Calculated properties

formula  symmetry  case  method  remark  result
Mo1 Rh9 Ta2  P4/mmm, no. 123  neutral V_Rh (site 4 of 4), 48-atom host supercell  BEEF-vdW  -  density of states within about 0.4 eV of the Fermi energy 0.681 states/eV per atom
Pt5 Zr3  P4/mmm, no. 123  -  r2SCAN+rVV10  -  density of states within about 0.4 eV of the Fermi energy 0.424 states/eV per atom
PuAl3  R-3m  -  HSE  not the ground state  density of states within about 0.4 eV of the Fermi energy 0.309 states/eV per atom; spin polarization near EF -3.98 %; max. atomic spin moment ms 4.760 Bohr magnetons
Si10 Ta1 V2 W2  I4/mmm, no. 139  Ge_Si (next to 5 Si, 4 V and 1 W), dopant: Ge, 5%  r2SCAN+SOC  -  density of states within about 0.4 eV of the Fermi energy 0.270 states/eV per atom
Ag1 Ba1 Bi1  P-6m2, no. 187  -  r²SCAN  doubtful  density of states within about 0.4 eV of the Fermi energy 0.153 states/eV per atom
Ba1 Ga4 Pd3  P4/mmm, no. 123  neutral V_Ba, 32-atom host supercell  GGA-PBEsol  -  density of states within about 0.4 eV of the Fermi energy 0.474 states/eV per atom
Ni3Al8  C2/m  Cu substituting for Ni (next to 12 Al), 1 in 9  vdW-DF-C09  -  density of states within about 0.4 eV of the Fermi energy 0.462 states/eV per atom
Ca2 In1 Zn2  P4/mbm, no. 127  Sn_In, substituted fraction x = 1/6  r²SCAN  -  density of states within about 0.4 eV of the Fermi energy 0.549 states/eV per atom